Calculated properties

formula, symmetry, case, theory, remark, result
Mn impurity at the hcp Ru (101̄2)[12̄10] symmetric tilt GB, -, "substituted for Ru, areal solute concentration 2.92 atoms/nm²", PBEsol + Landauer transport, the same calculation in r2SCAN missed its lab check on pure metals' clean boundaries; what a magnetic solute adds depends strongly on the functional; the functionals differ on the solute's moment; may not be converged, segregation-induced change in GB specific resistance -0.027 fΩ m²; specific resistance 0.517 fΩ m²; mean electron reflection probability 47.2 %; Landauer conductance per unit cross-sectional area 0.9131 ×10¹⁵ S/m²
"fluorinated monoclinic HfO2(-111), with 18.3 F per nm²", -, "ligand transfer F* + GeCl4 → Cl* + GeFCl3, which hands Cl to a top Hf atom (originally bonded to 5 F and 3 O), 1.31 nm² cell", rev-vdW-DF2//r2SCAN+rVV10, "r2SCAN+rVV10 missed its lab check on barriers; the starting site has a lower form; the surface is metastable, as it has a lower form", forward activation barrier starting from the adsorbed reactant 1.12 eV; energy of the transition state relative to the isolated reactants 0.76 eV; backward barrier from the adsorbed product state 0.31 eV
"loss of one F atom from adsorbed SiH₂F₂ to the surface, forming SiH₂F* and F*, on Si-terminated TaSi₂(101̄2)", -, -, RPBE//rev-vdW-DF2, -, "Ea from the adsorbed reactant 0.58 eV; Ea,app (from the gas-phase reactant) 0.46 eV"
beta-Ga2O3, C2/m, "Cl on O's site, charge +1, on the O site with 3 Ga at 1.84 to 1.94 Å", DFT (r2SCAN), -, Bader charge on a single Ga atom at 2.3 Å from the defect centre 1.86 e; 2-atom average of the Ga net atomic charge (Bader) at 2.4 Å from the defect center 1.96 e; 2-atom average of the O net atomic charge (Bader) at 2.8 Å from the defect center -1.29 e; 3-atom average of the O net atomic charge (Bader) at 2.9 Å from the defect center -1.30 e; 3-atom average of the O net atomic charge (Bader) at 3.0 Å from the defect center -1.29 e; 3-atom average of the O net atomic charge (Bader) at 3.1 Å from the defect center -1.29 e
zinc-blende boron nitride, -, "P at an interstitial site, N_defect = 1e20 cm^-3, charge state +1, free-carrier scattering omitted", r2SCAN + T-matrix and Boltzmann transport, this method missed its lab check on dopants that give free carriers; the defect's scattering is probably a little low, mean phonon-defect scattering rate τ⁻¹ at a frequency of 3 THz 4.8 ns⁻¹; mean phonon-defect scattering rate τ⁻¹ at a frequency of 4 THz 26 ns⁻¹; mean phonon-defect scattering rate τ⁻¹ at a frequency of 6 THz 390 ns⁻¹; mean phonon-defect scattering rate τ⁻¹ at a frequency of 8 THz 160 ns⁻¹; mean phonon-defect scattering rate τ⁻¹ at a frequency of 12 THz 220 ns⁻¹; mean phonon-defect scattering rate τ⁻¹ at a frequency of 16 THz 210 ns⁻¹
hexagonal CsK₂, "P6₃/mmc, no. 194", relaxed using the r2SCAN functional, LAK + Boltzmann transport with a constant mean free path, the same calculation in r2SCAN missed its lab check, "ordinary low-field Hall coefficient RH for B ∥ a at 295 K (negative for electrons) -6.95 ×10⁻¹⁰ m³/C; low-field ordinary Hall coefficient RH at 295 K for B ∥ c -0.113 ×10⁻¹⁰ m³/C; ordinary ⟨RH⟩ (295 K, B → 0, orientation average) -4.67 ×10⁻¹⁰ m³/C"
a-Si₃N₄ slab terminated by NH₂ (4.3 nm⁻²) and NH (4.3 nm⁻²), -, "HfCl4 adsorbed on a full inhibitor layer of benzotriazole (bound by benzotriazole + NH2* → C6H4N3* + NH3; 3.4 per nm²), less one molecule per cell,, 1.16 nm² supercell, gas pressure 10 Pa", transition-state theory on ωB97M-V//r2SCAN+rVV10, not checked against measurements; one patch of a glass that a learned potential made; the slab has a lower form; with estimated vibrations, "log10 of the fractional coverage of physisorbed or chemisorbed intact molecules in equilibrium with the gas at 250 °C, not counting reactions -0.1"
gas-phase dissociative electron attachment e⁻ + SiH2(NHtBu) → SiH2 + NHtBu⁻, -, -, PBE0-D3(BJ)//ωB97X-D3(BJ), not checked against measurements, 0 K thermochemical threshold energy 2.73 eV
CHC adsorbed on Mo(111), -, surface cell area 1.2 nm², rev-vdW-DF2, "the surface itself rearranges; at best metastable in rev-vdW-DF2; a forced packing, past saturation", work function at a coverage of 14.1 per nm² 4.17 eV; average net Bader charge on each adsorbate at 14.1 nm^-2 -0.88 e
amorphous In-Ga-Zn oxide (In:Ga:Zn = 10:1:1), -, "In atom (neighbours O at 2.06, 2.12, 2.17, 2.20, 2.35 and 2.43 Å; nearest metal In at 3.25 Å; 5.93 Å from the defect) at an O vacancy holding one H (charge 0; as H on metal; the missing O was bonded to 4 In; nearest metals In at 1.9 Å, In at 2.3 Å, Zn at 2.6 Å, In at 2.8 Å and In at 2.9 Å)", HSE06 on r2SCAN geometries, a learned potential made the glass; it may ionize in a larger cell; this form is never the stable one in HSE06, s-channel spin population in the atom's projector augmented-wave sphere 0.004 electrons; atomic p spin population (PAW sphere) 0.002 electrons; l = 2 spin population in the atom's PAW augmentation sphere 0.001 electrons
polar Pca2₁ phase of ZrO₂ with 3.12 cat.% La and 3.12 cat.% Ta, -, "fully relaxed, one Zr₃₀LaTaO₆₄ special quasirandom structure (SQS), single-domain, x_1 along the long axis and x_3 along P, with P referenced to fluorite", DFT (r2SCAN), not checked against measurements, stiffness matrix element C44 84 GPa; stiffness matrix element C55 79 GPa; stiffness matrix element C66 116 GPa
abstraction TaI₅(g) + SiH₃(g) → TaI₄(g) + SiH₃I(g), -, -, collision theory for hard spheres 5 Å across, "not checked against measurements; no saddle was found, and the real rate may be far lower", "log10 k∞ at 100 °C (upper limit, k∞ in cm³ molecule⁻¹ s⁻¹) -9.4; log10 k∞ at 200 °C (upper limit, k∞ in cm³ molecule⁻¹ s⁻¹) -9.3; log10 k∞ at 300 °C (upper limit, k∞ in cm³ molecule⁻¹ s⁻¹) -9.3; log10 k∞ at 400 °C (upper limit, k∞ in cm³ molecule⁻¹ s⁻¹) -9.3"
gas-phase reaction S(OEt)2 → SH(OEt) + MeCHO, -, -, CCSD(T)//PBE0-D3(BJ), not checked against measurements, "molar enthalpy of reaction, Δ_rH_m, at 298 K 15.0 kJ mol⁻¹"
gaseous MoHCl3⁻, -, "quartet, anion of: trichlorohydridomolybdenum", r2SCAN-D4//ωB97X-D3(BJ), "the doublet is spin-contaminated, so the true gap may differ much", doublet–quartet electronic energy gap (ED − EQ) 0.55 eV
metal-insulator-metal structure with W(110) electrodes and an amorphous HfO₂ dielectric, -, Hf atom (bonded to 5 O at 2.05 to 2.20 Å and 1 W at 2.83 Å; 2.6 Å into the amorphous HfO2 from the electrode's outer plane) in a stack, r2SCAN ΔSCF, "atoms' shifts narrowly missed their lab check; one small model of the interface; the stack has a lower, rebuilt form; a final state screened by an electron from the metal, up to 1 eV under the poorly screened one; the oxide's binding energies are probably too high", "Hf 4f BE shift vs. HfF₄(g) (solid from EF, gas from E_vac) -9.48 eV"
"N-site-doped GaN (P63mc, [Si]/([Si]+[N]) = 2.78%, N_Si = 1.2×10²¹ cm⁻³)", -, "periodically repeated neutral dopants, lattice constants fixed at the undoped r2SCAN values, no SOC", HSE06 on r2SCAN geometries, not checked against measurements, calculated host Eg without dopants 3.199 eV
trigonal BaSi2, P-3m1, r2SCAN structure, HSE06 + Boltzmann transport with a constant mean free path, not checked against measurements, "relative resistivity change in a transverse magnetic field (orbital effect, averaged over three axes, B times mean free path of 100 T nm) 1.1 %; relative resistivity change in a transverse magnetic field (orbital effect, averaged over three axes, B times mean free path of 1000 T nm) 45 %; longitudinal Lorentz-force magnetoresistance Δρ/ρ0 (three-axis mean, B × mean free path = 100 T nm) 0.67 %; longitudinal Lorentz-force magnetoresistance Δρ/ρ0 (three-axis mean, B × mean free path = 1000 T nm) 22 %"
2H-aluminum nitride, -, "Hg on the Al site, lowest-energy configuration for each charge state", DD-r2SCAN, not checked against measurements, "relaxation volume of the defect with charge 0 11.1 Å3; rate of change of formation energy with (001) in-plane biaxial tensile strain at charge 0 -263 meV/%; strain coefficient of the formation energy for uniaxial stress along [100], tension positive, charge state q = 0 -94 meV/%"
YNiGa4, Cmcm, "r2SCAN structure, axes a < c < b", r2SCAN with spin–orbit coupling, -, "ballistic-limit conductance per cross-sectional area, current crossing the (001) plane 0.511 ×10¹⁵ S/m²; ballistic-limit conductance per cross-sectional area, current crossing the (100) plane 0.536 ×10¹⁵ S/m²; ballistic-limit conductance per cross-sectional area, current crossing the (010) plane 0.361 ×10¹⁵ S/m²; ballistic-limit conductance per cross-sectional area, current crossing the (110) plane 0.524 ×10¹⁵ S/m²; ballistic-limit conductance per cross-sectional area, current crossing the (101) plane 0.520 ×10¹⁵ S/m²; ballistic-limit conductance per cross-sectional area, current crossing the (011) plane 0.484 ×10¹⁵ S/m²"
"thermal ALD of iridium on Ir(111) with Ir(N,N'-dimethylacetamidinate)(CO)₂ followed by O₂", -, "doses: 10 Pa for 2 s then 100 Pa for 10 s, with 5 s purges, Me-amd: N,N'-dimethylacetamidinate", a mean-field microkinetic model on rev-vdW-DF2 (worse than guessing on published processes), "this model missed its lab check; the model has no sink for the precursor's carbon, so any that stays limits growth; by-products leave only because the model's crowding weakens their binding; self-limited growth, with solid C favoured", net Ir gain per ALD cycle at a substrate temperature of 200 °C 3.2 atoms/nm²
ligand-exchange pathway from ScCl₃ + AlI₃ to ScCl₂I + AlClI₂ in the gas phase, -, -, collision-limit rate theory on PBE0-D3(BJ)//ωB97X-D3(BJ), "not checked against measurements; no saddle was found, and the real rate may be far lower; one step's saddle wasn't found in DFT; the pair may be trapped as a complex", "log10 k∞ at 100 °C (upper limit, k∞ in cm³ molecule⁻¹ s⁻¹) -9.8; log10 k∞ at 200 °C (upper limit, k∞ in cm³ molecule⁻¹ s⁻¹) -9.7; log10 k∞ at 300 °C (upper limit, k∞ in cm³ molecule⁻¹ s⁻¹) -9.7; log10 k∞ at 400 °C (upper limit, k∞ in cm³ molecule⁻¹ s⁻¹) -9.6"
reaction acac* → CH3C(O)CHC(CH2)O* + H* on Al-terminated θ-CuAl2(001), -, acac: acetylacetonate, r2SCAN+rVV10//rev-vdW-DF2, not checked against measurements; the surface itself rearranges, ΔE_rxn (species adsorbed separately) 0.03 eV
solution-phase equilibrium C₃H₃N₂⁻ + [Cd(H₂O)₇]²⁺ ⇌ [Cd(C₃H₃N₂)(H₂O)₅]⁺ + 2 H₂O (solvent: water), -, "ligand, in any protonation state: pyrazole", ωB97M-V/SMD//B3LYP-D4 with 12 explicit outer waters plus a DLPNO-CCSD(T) correction found without them, the same calculation in ωB97M-V/SMD missed its lab check; the method's mean absolute error on like measurements is 2.3 log units, log stability constant (log₁₀ K) at 25 °C 7.7
"one Ar atom on free-standing monolayer 1H-WS2 with two S vacancies, one in each face and as close as they can be", -, -, transition-state theory on HSE06-D3(BJ) on r2SCAN+rVV10 geometries, "not checked against measurements; bonds of the sheet break open; new bonds form within the sheet; an electronic state is unsure; rough, by a factor of ten or more; no tunnelling", "log10 k (through-sheet barrier-crossing rate k in s⁻¹ per opening, from gas at 1 bar, 25 °C) -119.4; log10 k (through-sheet barrier-crossing rate k in s⁻¹ per opening, from gas at 1 bar, 400 °C) -49.6"